Within PET-OMat-S (machine-learned potential), Ta2Nb2WSi5 (space group R-3m) is found to have a bulk modulus K of 152 GPa.
orthorhombic InGaN2 (space group #26) (+1.5% strain applied along the [010] axis) was studied in PET-MAD-S 1.6 (machine-learned potential), where its volume per atom equals 13 Å^3/atom.
PtSeTe (space group P-6m2) was studied in GGA-PBEsol, where its density of states N(E) averaged over approximately E_F ± 0.2 eV equals 0.535 states/eV per atom.
VN (space group Fm-3m) (at 9 GPa) was studied in WC, where its D(E_F) equals 0.826 states/eV per atom and its average Fermi velocity equals 4.713 10⁵ m/s.
Within GGA-PBE, elpasolite Cs2NaLaCl6 (space group #225) is found to have a bulk modulus K of 17 GPa.
Hf3N2O3 (space group Cmcm) (-2.25% uniaxial strain along [100], other dimensions held) was studied in GGA-PBEsol, where its hole effective mass m_h* harmonically averaged over directions equals 0.844 m_0 and its uniaxial tensile stress (negative in compression) equals -7.847 GPa.
Within optB88-vdW, orthorhombic HgPNI2 (space group #38) (at p = 4 GPa) is found to have a calculated minimum direct band gap of 0.770 eV.
fluorite-type Al2Cu (space group #225) was studied in GGA-PBEsol, where its ΔH_f equals -0.2 eV per atom. Experimentally, Al2Cu (I4/mcm) has a formation enthalpy of -9.75 kcal/mol (298 K).